Simulation summary

When an N atom (in C8H25N4Zr; bonded to H, 2 C and Zr; donating an H bond to O) of reacted Zr(NMe2)4 (turned into C8H25N4Zr (with H from the slab, on O)) on α-quartz SiO2(0001) with 9.7 geminal silanols per nm² (coverage 0.70 per nm²) is calculated with PBEsol ΔSCF on r²SCAN+rVV10 geometries (remark: not checked against measurements; other products may be lower), the core-level N 1s binding-energy shift (relative to N bonded to 2 C and Zr in gaseous Zr(NMe2)4) is 2.20 eV. When C on the Si site adjacent to P on the Si site in β-Si3N4 (charge +1, atom: N with 1 P at 1.55 Å and 1 Si at 1.67 Å, 1.5 Å from the defect) is calculated with r²SCAN ΔSCF (remark: such values missed their lab check), the core-level N 1s binding-energy shift (relative to the same site in the perfect crystal) is -0.70 eV, the core-level N 1s binding-energy shift (relative to the mean over N's sites in the perfect crystal) is -1.00 eV, the initial-state part of the N 1s shift (relative to the same site in the perfect crystal) is -0.59 eV and the final-state (screening) part of the N 1s shift (relative to the same site in the perfect crystal) is -0.11 eV.